Simulation summary

Crystal  Space group  System  Functional  Remark  Result
homogeneous gas reaction RuOF4 + NH3 → Ru(NH2)(OH)F4 (addition route)  -  -  transition-state theory with Eckart tunneling on PW6B95-D3(BJ)//ωB97X-D3(BJ)  not checked against measurements; spin-contaminated; needs a change of spin, so may be far slower; may be far slower at low pressure  log10(k∞/cm³ molecule⁻¹ s⁻¹) at 100 °C on the triplet surface -24.6; log10(k∞/cm³ molecule⁻¹ s⁻¹) at 200 °C on the triplet surface -22.3; log10(k∞/cm³ molecule⁻¹ s⁻¹) at 300 °C on the triplet surface -20.6; log10(k∞/cm³ molecule⁻¹ s⁻¹) at 400 °C on the triplet surface -19.3
amorphous Ta2O5 with 4.7 OH per nm²  -  reaction O-[C4H12NSi]* + MoCl5 → O-MoCl4* + [C4H12NSi]Cl at a full inhibitor layer of bis(dimethylamino)dimethylsilane (bound by SiMe2(NMe2)2 + H* → SiC4H12N* + C2H7N; 3.1 per nm²), less one molecule per cell,, 1.27 nm² cell  optB88-vdW//r2SCAN+rVV10  not checked against measurements; an unconfirmed saddle; one patch of a glass that a learned potential made; other bonds change too; the slab has a lower form  ETS − E(separated reactants) 0.53 eV
reaction Ti(N(CH3)2)2(NH)* → Ti(HN(CH3)2)(N(CH3)2)N* on N/Ti-terminated TiN(100)  -  -  rev-vdW-DF2  this method puts whole depositions too far uphill  reaction energy E_rxn, non-interacting separate adsorbates 0.95 eV
hexagonal niobium diboride  -  orientation-averaged, single crystal, diffuse surface scattering (p = 0)  RPBE + a Boltzmann size-effect model  not checked against measurements; its bulk resistivity comes from a calculation that missed its lab check  ρ_film (5 nm, 295 K) 15.8 micro-ohm cm; ρ_film (10 nm, 295 K) 12.8 micro-ohm cm; ρ_film (20 nm, 295 K) 11.3 micro-ohm cm; ρ_film (50 nm, 295 K) 10.4 micro-ohm cm
•Ge≡O3 defect near the GeO2/Ge(001) interface  -  3.7 Å into the amorphous GeO2 from interface 2, total charge 0, reaction: Ge-H + H2O → Ge-OH + H2  r2SCAN+rVV10  one path at one site in one model; the products have a lower arrangement; not checked against measurements  relative energy of the final state (zero = neutral passivated site alone + H2O gas) -0.18 eV
amorphous indium gallium oxide with an atomic In:Ga ratio of 1:2  -  O atom (bonded to 3 Ga; 3.62 Å from the defect) at an O vacancy holding two H (charge +2; as one H on metal and a hydroxyl; the missing O was bonded to 4 Ga; nearest metals Ga at 1.8 Å, Ga at 2.0 Å, Ga at 2.2 Å, Ga at 2.2 Å and Ga at 3.3 Å)  LAK on r2SCAN geometries  such values missed their lab check; a learned potential made the glass  nuclear quadrupole coupling constant C_Q of ¹⁷O 5.78 MHz
system of two uncharged Kr atoms in free space  -  lowest potential curve found, separated-atom asymptote set to zero  scalar-relativistic ωB97M-V  the same calculation in r2SCAN missed its lab check on noble gases' repulsion below 80 eV  potential energy of interaction with the atoms 0.7 Å apart 661.2 eV; potential energy of interaction with the atoms 0.8 Å apart 412.1 eV; potential energy of interaction with the atoms 0.9 Å apart 272.4 eV; potential energy of interaction with the atoms 1 Å apart 186.4 eV; potential energy of interaction with the atoms 1.1 Å apart 129.6 eV; potential energy of interaction with the atoms 1.2 Å apart 90.96 eV
Mo on S's site in free-standing monolayer 2H-WS2  -  -  dielectric-dependent range-separated hybrid r2SCAN  such values missed their lab check  (0/+) donor level above the valence band 0.75 eV; (0/+) donor level below the conduction band 2.18 eV; charge-state transition energy E(+1/0) on the absolute vacuum scale -5.68 eV; (−/0) acceptor level above the valence band 1.99 eV; (−/0) acceptor level below the conduction band 0.94 eV; charge-state transition energy E(0/-1) on the absolute vacuum scale -4.44 eV
iPrOH adsorbed on α-cristobalite SiO2(101) with 4.9 Si-CH3 per nm²  -  not dissociated, surface concentration 0.61E14 cm-2  r2SCAN+rVV10  -  surface deformation energy 0.04 eV; deformation energy of the adsorbate 0.01 eV; interaction energy between the deformed adsorbate and the deformed surface -0.50 eV; non-local dispersion part of the adsorption energy -0.24 eV
gas-phase dissociation Nb(NEt2)3 → Nb(NEt2)2 + NEt2  -  -  B2GP-PLYP-D3(BJ)//ωB97X-D3(BJ)  not checked against measurements  bond dissociation energy at 0 K 3.36 eV
InP (indium phosphide)  F-43m  arsenic on a phosphorus site at a coherent twin boundary (CTB) on (111), rotational twin, charge state 0  r2SCAN (VASP)  not checked against measurements  segregation energy at the site closest to the fault plane (negative = bound) -0.001 eV
HF attack on a Si(OH)3-OSi(OH)F2 cluster representing SiO2 with Si–O bond rupture in aqueous medium  -  3 extra explicit H2O, [etchant] = 1 M, associative pathway  B3LYP-D4/C-PCM  this method missed its lab check  Gibbs free energy rise ΔG (25 °C, between the two barrier-defining points of ωB97M-V) 36.4 kJ/mol
amorphous In-Zn oxide (In:Zn = 1:5)  -  Zn atom (bonded to 5 O at 2.01 to 2.15 Å), defect-free, quenched sample 2  HSE06 on r2SCAN geometries  such values missed their lab check; a learned potential made the glass  ⁶⁷Zn quadrupolar coupling constant C_Q 16.4 MHz
monoclinic hafnium oxide  -  Si_Hf, charge -1, C1 symmetry, local vibrational mode: the 2nd highest of 2, mainly a stretch of O-Si  HSE06 at r2SCAN's lattice  its lab check passed, but had no case like this; may lie within the host's longitudinal optical band  harmonic wavenumber ν̃ 853 cm-1
gas-phase protolysis Rh(cod)Cp + CH3OH → Rh(CH3O)(cod) + CpH  -  cod: 1,5-cyclooctadiene  ωB97X-D3(BJ)  -  first reactant's reacting Rh–C bond length 2.22 angstrom; Mayer bond order of the reacting Rh-C bond in the first reactant 1.81; first reactant's Hirshfeld charge on rhodium 0.35 e; second reactant's reacting H–O bond length 0.96 angstrom; Mayer bond order in reactant 2 of the H–O bond involved in the reaction 0.98
gaseous Sb(SiMe3)2  -  name: bis(trimethylsilyl)antimony  CCSD(T)//ωB97X-D3(BJ)  not checked against measurements; a ground state's spin is unsure  adiabatic ionization energy 7.21 eV
fluorinated (0001)-oriented alpha-phase Al2O3, fluorine areal density 15.3×10¹⁴ cm⁻²  -  reaction Al* + 3 F* + HCl(g) → Al vacancy + AlF2Cl(g) + HF(g) at a top Al atom (originally bonded to 3 O and 3 F), 1.37 nm² supercell  RPBE//r2SCAN+rVV10  r2SCAN+rVV10 missed its lab check on which materials etch  overall reaction energy per atom removed 2.64 eV
W (tungsten)  Im-3m  substitutional Te on the W site at the maximum of the generalized stacking fault energy (GSFE) curve for 1/2[1-11] slip on the (110) plane  RPBE on r2SCAN geometries  not checked against measurements  segregation energy at the site closest to the fault plane (negative = bound) -1.274 eV
bare Co(0001)  -  surface Co atom (bonded to H and 9 Co, and to Si of the adsorbate; 0.1 Å above the adsorbate-free surface's top heavy atom; one of 2 alike) beside reacted SiH2Cl2 (split into Cl2Si (on Co) and 2 × H (on Co)), coverage 1.19 per nm²  PBEsol ΔSCF on r2SCAN+rVV10 geometries  its lab check passed, but had no case like this; other products may be lower; about the mean of a spin-split line  Co 2p3/2 core-level shift with respect to the substrate line 0.01 eV
tetragonal P42/nmc HfO2 with Ti substituting 6.25% of the cations  -  epitaxially strained to the (111) plane of the polar phase at -2% biaxial strain, in its own lowest-energy orientation, single Hf30Ti2O64 SQS  DFT-PBEsol  not checked against measurements; the tetragonal cell is distorted, and is tetragonal only on average  minimum pseudocubic lattice parameter 5.085 angstrom; intermediate pseudocubic lattice parameter 5.091 angstrom; longest cell edge in the pseudocubic setting 5.249 angstrom
isolated neutral F–Ti diatomic system  -  lowest state identified, spin-unrestricted SCF  scalar-relativistic Hartree-Fock  unlike r2SCAN's  difference between the numbers of majority- and minority-spin electrons at 1 Å 1; difference between the numbers of majority- and minority-spin electrons at 1.4 Å 1
diamond cubic Si  Fd-3m  B on Si's site next to interstitial Co, charge 0, spin 1, about C3v symmetry, nucleus: Si with 4 Si at 2.35 to 2.37 Å, 4.63 Å from the atom with the most spin, mean of 3 alike  r2SCAN on HSE06 geometries  the isotropic part lacks core polarization  Si-29 contact hyperfine constant -5.99 MHz; ²⁹Si anisotropic HFCC A_aniso (A∥ = A_iso + 2A_aniso) -0.89 MHz
conversion of aqueous [Al(HO2)2(H2O)4]⁺ and HO2⁻ into dissolved [Al(HO2)3(H2O)3] plus H2O  -  ligand, in any protonation state: peroxide  ωB97M-V/C-PCM//B3LYP-D4 with no outer waters  the same calculation in ωB97M-V/SMD missed its lab check  log K for binding at 25 °C 18.5
Sn(NMe2)4 adsorbed on Ge(100)-(2×1), with one Cl on each dimer atom  -  not dissociated, surface concentration 0.78E14 cm-2  RPBE-D3//r2SCAN+rVV10  not checked against measurements; the gap nearly closes, so it's sensitive to the cell and method; at best metastable, as a reacted form is lower in r2SCAN+rVV10  adsorption energy, defined as E(adsorbate/surface) − E(surface) − E(free adsorbate) -0.59 eV
wurtzite Al0.75Sc0.25N alloyed with Y at 16.7% of the cation sites  -  (0001) film, biaxial strain ε = -2%, one quasi-random cation arrangement in an Al28Sc12Y8N48 cell  DFT-r2SCAN  the same calculation in r2SCAN+rVV10 missed its lab check  k_t² 12.1 %
the gas-phase dissociative ionization e⁻ + AsHCl2 → AsCl2 + H⁺ + 2 e⁻  -  -  PBE0-D3(BJ)//ωB97X-D3(BJ)  not checked against measurements  thermochemical reaction threshold ΔE(0 K) 16.29 eV
ferroelectric lithium tantalate  R3c  As_i  DD-RSH-CAM  a lower state may be missing; this method missed its lab check  most positive stable charge state 5 e; lowest stable charge state -3 e
wurtzite AlN alloyed with Sc at 50% of the cation sites  -  fully relaxed Al24Sc24N48 supercell, one special quasi-random structure  r2SCAN+rVV10  -  longitudinal bulk acoustic wave velocity along the c axis, open circuit 7.96 km s⁻¹
shorted thin-film capacitor of wurtzite-structured Ga0.67Sc0.33N(0001) with N-terminated TiN(111) as top and bottom electrodes  -  thickness = 8 cation planes, lower-concentration cation in ordered zigzag chains, misfit strain applied to the rock-salt TiN electrodes, abrupt interfaces and a single domain assumed  RPBE on r2SCAN+rVV10 geometries  the same calculation in r2SCAN+rVV10 missed its lab check; includes any change in the interface's bonding  ferroelectric modulation of the electron barrier height (polarisation away from minus towards the electrode) 0.57 eV
(O2)_i in amorphous In–Ga–Zn–O (In:Ga:Zn = 3:1:1)  -  site beside a cavity, triplet O2 when q = 0, no metal–O bond at either end  HSE06 (relaxed in HSE06)  a learned potential made the glass; not checked against measurements, and a related check on crystals missed; one site in one model; includes a lasting rearrangement of the glass  (2−/0) transition level below the conduction band 0.14 eV; (−/0) acceptor level below the conduction band 0.32 eV; (2−/−) double acceptor level below the conduction band -0.03 eV
bare TiN(100) versus amorphous SiO2 with 4.1 OH per nm²  -  initial uptake of RuO4 after the inhibitor trichloro(propyl)silane (100 Pa; a full layer wherever it stays), precursor at 10 Pa  transition-state theory on r2SCAN+rVV10 (no better than guessing on published processes)  this method missed its lab check on sticking probabilities; first steps on ideal surfaces, not a film's selectivity; one patch of a glass that a learned potential made; the limits are for a further step that takes 1 s or no time; the slab has a lower form; this approach missed its lab check on selectivity; uptake on TiN(100) may be too high  lower bound on log₁₀(r_TiN(100)/r_SiO2) at 250 °C 10.0; lower bound on log₁₀(r_TiN(100)/r_SiO2) at 350 °C 9.1; upper limit of the common logarithm of the ratio of the uptake rate on the (100) surface of TiN to that on SiO2 at 250 °C 22.0; upper limit of the common logarithm of the ratio of the uptake rate on the (100) surface of TiN to that on SiO2 at 350 °C 21.1
SiC (silicon carbide)  P63mc  B on C's site at the Si core of the Frank partial of vacancy type, polytype 4H, Burgers vector b = 1/4[0001], line sense ⟨11-20⟩, fault lying in (0001), best core structure located, defects 12.3 Å apart along the core  dielectric-dependent r2SCAN hybrid on r2SCAN geometries  the same calculation in r2SCAN missed its lab check in Si  dislocation binding energy of the defect with charge -1, positive if attractive 1.21 eV